Simulation summary

- mercury(II) fluoride (Fm-3m, no. 225): PBEsol shear modulus (VRH average) 14.30 GPa, aggregate Young's modulus Y (VRH) 40.98 GPa, highest phonon frequency at q = 0 for the cell used in the calculation 363.4 1/cm, polycrystalline Poisson's ratio ν (Hill average) 0.433, polycrystalline longitudinal sound velocity 3.594 km s⁻¹
- FePtNi4 (P3m1, no. 156), +1% (0001) biaxial strain: PBEsol density of states N(E) averaged over approximately EF ± 0.2 eV 1.443 states/eV per atom, degree of spin polarisation around EF -73.92 %, maximum local spin moment 2.541 μ_B, E(ε) − E(0) 3.174 meV per atom, average in-plane normal stress (+ tensile, − compressive) 4.059 GPa
- WMoO6 (P4cc, no. 103), -1% (110) biaxial strain: PBEsol a-axis lattice constant 5.162 Å, unit-cell edge length c 7.895 Å, volumetric mass density 5.932 g/cm³, mean nearest-neighbour distance 1.811 Å, smallest first-neighbour distance of oxygen 1.715 Å, longest O–X distance (X = first-shell neighbor) 1.898 Å
- W2TiIrO8 (Cmm2, no. 35): PW91 average volume per atom 11 Å³ per atom
- Ga3Al2NP4 (R3m, no. 160): PET-OMAD-S (machine-learned potential) ΔEf -0.4 eV/atom
- lithium iodide (Fm-3m, no. 225), -3% (001) biaxial strain: GW (G₀W₀@PBE) theoretical Eg (direct) 6.220 eV [experimental value: unstrained LiI (rock salt, Fm-3m): band gap = 6.1 eV (mostly low-temperature values)]
- CoTaAg2 (Imm2, no. 44), under 3 GPa: PBEsol density of states N(E) averaged over approximately EF ± 0.2 eV 0.556 states/eV per atom, average electron speed at the Fermi level 2.206 10⁵ m/s
- HfNbO4 (P-4m2), -1% biaxial strain in the (001) plane: PBE (remark: doubtful: the average over energy may be far from the value at the Fermi level itself, and can even change the other way) density of states N(E) averaged over approximately EF ± 0.2 eV 0.671 states/eV per atom